Calculated properties

Calculations on a substitutional In impurity at the Ga site in tetragonal MgGa2SiN4 (I-42m, #121) (1 in 10) with r²SCAN yield a ΔE_sub of 1.4 eV. With HSE06, we obtain for a substitutional Ag impurity at the Cd site (site 2 of 2) in monoclinic Cd3Hg2Se5 (Cm, #8) (1 in 9) (remark: doubtful: it includes the strain energy of another functional's geometry) a ΔE_sub of 2.1 eV. Calculations on a substitutional Pt impurity at the Ir site in cubic Y2IrRh (Fm-3m, #225) (1 in 8) with SevenNet-l3i5 (machine-learned potential) yield a ΔE_sub of -0.7 eV. Calculations on Co substituting for Al (site 2 of 2) in D022 NbAl3 (I4/mmm) (1 in 27) with r²SCAN yield a ΔE_sub of 1.2 eV. With r²SCAN+D3(BJ), we obtain for a substitutional Lu impurity at the Au site in A15 V3Au (Pm-3n, #223) (1 in 8) a ΔE_sub of 2.3 eV. With HSE06, we obtain for a substitutional C impurity at the N site (site 1 of 5) in monoclinic Ga3Al3N5P (Cm, #8) (1 in 15) (remark: doubtful: it includes the strain energy of another functional's geometry) a ΔE_sub of 2.2 eV. With r²SCAN+rVV10, we obtain for a substitutional Ni impurity at the Si site in zinc-blende SiGe (1 in 27) (remark: doubtful) a ΔE_sub of 1.1 eV. Calculations on a substitutional Ga impurity at the Al site (site 3 of 3) in orthorhombic InAl3PAs3 (Pmm2, #25) (1 in 12) with PET-OMAD-S (machine-learned potential) yield a ΔE_sub of 0.3 eV. With r²SCAN, we obtain for a substitutional Zr impurity at the Y site (site 1 of 3) in tetragonal Y5Ag (P4/mmm, #123) (1 in 20) a ΔE_sub of 0.3 eV. With r²SCAN, we obtain for a substitutional N impurity at the O site (site 2 of 2) in kotoite-type Mn3B2O6 (1 in 24) (remark: not the ground state) a ΔE_sub of 3.4 eV. With HSE06, we obtain for a substitutional Se impurity at the Te site in trigonal Zr6CuTe2 (P31m, #157) (1 in 12) a ΔE_sub of -0.4 eV. Calculations on a substitutional Si impurity at the Al site in hexagonal Zr5AlSn3 (P63/mcm, #193) (1 in 4) with r²SCAN+SOC yield a ΔE_sub of -1.1 eV. Calculations on As substituting for Fe in L12 Fe3Pt (Pm-3m) (1 in 24) with PBEsol yield a ΔE_sub of -0.3 eV. With PBEsol, we obtain for Al substituting for Te (site 1 of 5) in Ga7Te10 (R32) (1 in 20) a ΔE_sub of 1.9 eV. Calculations on a substitutional Ru impurity at the Zr site in 1T-ZrTe2 (P-3m1, #164) (1 in 9) with r²SCAN (remark: doubtful: it includes the strain energy of another functional's geometry) yield a ΔE_sub of 3.4 eV. With r²SCAN, we obtain for Ti substituting for In in In2Ga2PAs3 (Amm2) (1 in 8) a ΔE_sub of 0.0 eV.